compound & symmetry & theory & largest principal refractive index in the long-wavelength limit & oscillator energy in the single-oscillator model of refractive index dispersion [eV] \\
\hline
YBiMgGeO₆ & P2₁ & r²SCAN with the gap of HSE06, with independent particles & 2.15 & 8.6 \\
MgBe7Te8 & Cmc21 & r²SCAN+rVV10 with the gap of HSE06, with independent particles & 2.59 & 6.1 \\
LuScAl₂O₆ & Pmc2₁ & r²SCAN with the gap of HSE06, with independent particles & 1.93 & 11.7 \\
LaY(BO₃)₂ & Pmn2₁ & r²SCAN with the gap of HSE06, with independent particles & 1.85 & 11.8 \\
Lu₂ScGaO₆ & P2₁/c & r²SCAN with the gap of HSE06, with independent particles & 2.02 & 10.8 \\
BeAl₂SnO₆ & Pnma & r²SCAN with the gap of HSE06, with independent particles & 1.80 & 12.6 \\
CuAlGe₂N₄ & Pc & r²SCAN+rVV10 with the gap of HSE06, with independent particles & 2.28 & 7.8 \\
GaAlB2O6 & C2/c & r²SCAN with the gap of HSE06, with independent particles & 1.78 & 14.7 \\
MgCdS2 & R3m & r²SCAN with the gap of HSE06, with independent particles & 2.13 & 7.1 \\
calcite-type GaBO₃ & - & r²SCAN with the gap of HSE06, with independent particles & 1.82 & 12.9 \\